Computed values

Crystal  Symmetry  Case  Functional  Remark  Result  experiment
gamma-WO3  -  Cd substituting for W (Cd_W) (site 2 of 2), on 1 of 8 sublattice sites  TASK  -  net spin magnetic moment per cell 2 μB; maximum spin magnetic moment on a single atom 1.157 μB  -
(100) LuPd2Si surface  No. 62  10.7 Å thin film  SevenNet-l3i5 (machine-learned potential)  -  surface energy σ 1.4 J m-2  -
MoGa3  P42/mnm  neutral H interstitial, 32-atom cell, Ga-rich  OFR2  doubtful: it includes the strain energy of another functional's geometry  ΔEf 0.1 eV  -
Ti3Au4  No. 139  -  HSE06  -  total magnetic moment per atom 0.1 μB per atom  -
(10-10) ordered Sr0.5Ca0.5F surface  No. 166  11.8 Å thin film  LDA  doubtful: it includes the strain energy of another functional's geometry  surface energy σ 0.8 J m-2  -
Fe12PdPt3  No. 229  -  PBEsol  -  D(E) averaged from about 0.4 eV below to about 0.4 eV above EF 1.218 states/eV per atom; spin polarisation of the electronic states near the Fermi level -32.64 %; maximum spin magnetic moment on a single atom 2.606 μB; magnetocrystalline anisotropy K per atom (K > 0 for an easy axis) 0.000 meV/atom; uniaxial magnetocrystalline anisotropy constant Ku (positive for easy axis) 0.000 MJ/m³; element-resolved orbital moment for the most magnetic element 0.076 μB  -
Ta4W5Mo  P4/mmm  Zr substituting for Ta (site 1 of 2), 1 in 16  SG4  doubtful: it includes the strain energy of another functional's geometry  substitution energy E_sub 0.8 eV  -
ordered In0.5Al0.5N  No. 33  -  HSE06  -  calculated bandgap energy 2.8 eV  In0.5Al0.5N (alloy, wurtzite, P63mc): optical gap = 2.56 eV (film, sputtered on sapphire, degenerate n-type 10^20-10^21 cm-3, Burstein-Moss shifted)